compound	case	method	remark	result
gaseous MoOF2	-	ωB97X-D3(BJ)	-	molecular dipole moment 0.19 D
low-density a-InGaZnO4 (ρ = 5.53 g/cm³)	In atom (with a share of the trapped electrons; neighbours O at 2.18, 2.19, 2.20 and 2.22 Å; nearest metal In at 2.85 Å; 2.13 Å from the defect) at an O vacancy holding one H (charge -1; as H on metal; the missing O was bonded to 2 In and 1 Ga; nearest metals In at 1.9 Å, Ga at 1.9 Å, In at 2.1 Å, Zn at 3.9 Å and Zn at 3.9 Å)	LAK on r2SCAN geometries	such values missed their lab check, which had only other elements; a learned potential made the glass; metals trap two of the electrons, and in HSE06 such forms are almost never as stable as charge +1	¹¹⁵In quadrupole coupling C_Q (eQV_zz/h) -244 MHz; electric field gradient asymmetry parameter 0.84
In2O3 (Ia-3) with Y on 3.12% of the In sites (9.5×10²⁰ cm⁻³)	periodic array of neutral dopants, site beside 6 O, at the undoped r2SCAN lattice, site symmetry 2, no spin-orbit coupling	HSE06 on r2SCAN geometries	not checked against measurements; another form is close in energy, and other methods may prefer it	free carriers per dopant in the host bands 0.00; calculated bandgap from the top of the filled bands to the bottom of the empty bands in the doped cell, on the sampled k-mesh 2.687 eV
amorphous indium-zinc oxide (1:3 In:Zn)	O atom (bonded to 3 Zn; to 4 Zn without the defect; 3.09 Å from the defect) at an O vacancy (charge +2; the missing O was bonded to 4 Zn; nearest metals Zn at 2.4 Å, Zn at 2.5 Å, Zn at 2.6 Å, Zn at 2.6 Å and Zn at 3.3 Å)	HSE06 on r2SCAN geometries	such values missed their lab check; a learned potential made the glass; includes a lasting rearrangement of the glass	nuclear quadrupole coupling constant C_Q of ¹⁷O 1.87 MHz